Simulation summary

Crystal; Space group; Case; Functional; Remark; Result
MgPd4Cu3; P4/mmm; (001) slab, terminated by 2 Cu over 2 Pd and, on the other side, terminated by 2 Pd over MgCu; r²SCAN; -; "surface energy averaged over both terminations 1.85 J m-2; mean direction-averaged surface stress (tensile positive) 1.4 N/m"
HfO2; Pca21; La on Hf's site next to Y on Hf's site; PBE0; -; transition level (0/2-) above Ev 1.48 eV
ordered Ga1.75Al0.25O3; P-1; Al vacancy diffusion, ion charge: 3, path: the easiest; HSE06 on a learned potential's paths; -; activation energy for migration solely on the moving element's own sublattice 4.83 eV
Fe7Sn8; P2/m; (100) surface, ending in Sn over Fe; r²SCAN; -; workfunction 4.40 eV
α-Al2O3; R-3c; Ga on Al's site; PBE0; some electrons of Ga_Al(-2) may be the host's own; metastable double acceptor level (-/2-) above Ev 7.57 eV
LaIr2SnP; P4/nmm; (101) surface, ending in La over IrP; r²SCAN; -; workfunction 3.02 eV
ScRhSi2; Pnma; (101) slab, terminated by Sc over Si; r²SCAN; -; surface formation energy 1.74 J m-2
TaWMn4; P-3m1; neutral V(Ta) defect, Ta-rich; r²SCAN; -; "formation energy of the unrelaxed defect 4.30 eV; change in total magnetic moment 1.3 Bohr magnetons"
Sr3GeO5; P4/ncc; N(O) defect, site 16g at 0.08 0.66 0.4; r2SCAN with HSE06 band edges; -; FWHM at room temperature of the luminescence from electron capture by a centre of charge 0 0.65 eV
Si2N2O; Cmc21; Au migration by the interstitial mechanism, orthorhombic, charge +1; r²SCAN; -; migration barrier height along [0 0 1] 0.54 eV
ordered ZnSe0.8S0.2; R3m; (11-20) slab, terminated by Zn5Se4S over Zn5Se4S, from the bulk band edges; r²SCAN; -; CBM depth below vacuum 4.04 eV
In0.896Ga0.104Se; P-6m2; random alloy; r2SCAN+rVV10; -; volume per atom 28.9 Å3/atom
Cu2CrSe4; P-42m; -; r2SCAN+rVV10; -; "E_exf 21.4 meV Å⁻²; exfoliation energy per atom 88 meV atom⁻¹; exfoliation energy relative to a lower-energy bulk stacking 23.3 meV Å⁻²; single-layer ionization energy (IE) 5.10 eV"
SrPd2Si2; I4/mmm; (103) slab, terminated by Pd over Si; r²SCAN; -; isotropic surface stress f (tensile positive) 0.3 N/m
La3GaOS5; Pnma; (001) slab, terminated by S over GaS; r²SCAN; -; isotropic surface stress f (tensile positive) 1.9 N/m
AlN; -; O(N)-C(N) pair; r²SCAN; -; "pair binding energy ((C(N)–O(N))^{2+} formed from C(N)^{+} + O(N)^{+}, > 0 is attractive) -0.40 eV; pair binding energy ((C(N)–O(N))^{+} formed from C(N)^{0} + O(N)^{+}, > 0 is attractive) 0.09 eV; pair binding energy ((C(N)–O(N))^{0} formed from C(N)^{-} + O(N)^{+}, > 0 is attractive) 0.63 eV; pair binding energy ((C(N)–O(N))^{2-} formed from C(N)^{-} + O(N)^{-}, > 0 is attractive) -0.21 eV"
chalcopyrite BeSnAs2; I-42d; interstitial Sn; r2SCAN with HSE06 band edges; further charges may be stable; "triple donor level (3+/2+) above Ev 0.29 eV; triple donor level (3+/2+) below Ec 1.04 eV; transition level (2+/0) above Ev 0.47 eV; transition level (2+/0) below Ec 0.87 eV"
Mg5ZnO6; C2/m; Al on Mg's site, site 2a at 0 0 0, in the growth that favours it most; r2SCAN with HSE06 band edges; -; "defect formation energy of the +1 charge state for EF at the valence band edge -2.51 eV; defect formation energy of the 0 charge state for EF at the valence band edge 2.95 eV"
La3In5; Cmcm; (111) surface, ending in In over In and La; r²SCAN; -; workfunction 3.76 eV
Mn3AlC; Pm-3m; (100) surface, ending in Mn2C over MnAl; r²SCAN; -; workfunction 4.42 eV
Ag2CdSnS4; I-42m; V(Sn) defect, in the growth that favours it most; r2SCAN+rVV10 with HSE06 band edges; further charges may be stable; "defect formation energy of the -3 charge state for EF at the valence band edge 7.03 eV; defect formation energy of the -4 charge state for EF at the valence band edge 9.03 eV"
CaMgSe2; R-3m; Ca on Mg's site, in the growth that favours it most; r2SCAN with HSE06 band edges; -; formation energy (EF = Eg/2) 0.14 eV
CuScSnSeS2; Cmcm; (100) slab, terminated by CuScSnSeS2 over CuScSnSeS2, from the bulk band edges; r²SCAN; -; CBM depth below vacuum 4.16 eV
Y10IrAl3; P63/mmc; (10-10) slab, terminated by half a plane of Y over Y; r²SCAN; -; surface formation energy 1.12 J m-2